Calculated properties

formula	space group	system	theory	(001) out-of-plane strain [%]
T′-Pr2CuO4	I4/mmm	+2.4% biaxial strain in the (001) plane	GGA-PBE	-1.187
L10 VIr	-	biaxially strained by -0.75% in the (001) plane	GGA-PBEsol	0.956
Ba2ZrTiO6	P4/mmm	-2.4% biaxial strain in the (001) plane	GGA-PBEsol	1.554
Ir2Pd	I4/mmm	biaxially strained by -0.8% in the (001) plane	GGA-PBEsol	0.847
Cu2PbGeS4	I-4	biaxially strained by -1.2% in the (001) plane	r²SCAN	1.631
K2PtBr4	P4/mmm	biaxially strained by +0.8% in the (001) plane	GGA-PBE	-0.430
Si5CGe4	I-4m2	biaxially strained by +2% in the (001) plane	GGA-PBE	-1.449
ordered Sc0.5Al0.5N	P4/mmm	biaxially strained by -1% in the (001) plane	GGA-PBE	0.724
Ca2CuFeO4	P4/mmm	+3.6% biaxial strain in the (001) plane	GGA-PBEsol	-1.439
Ba2ZrTe4	I4/mmm	biaxially strained by -1.6% in the (001) plane	GGA-PBEsol	1.103
MgPbBi2	P4/mmm	biaxially strained by +1.2% in the (001) plane	GGA-PBEsol	-1.070
tetragonal BaTiO3	P4mm	biaxially strained by -1% in the (001) plane	GGA-PBEsol	1.347